At the CCSD(T)//ωB97X-D3(BJ) level, the gas-phase ion-pair formation e⁻ + InHMeCl → InHCl⁺ + CH3⁻ + e⁻ (remark: not checked against measurements) shows a thermochemical reaction threshold ΔE(0 K) of 10.04 eV.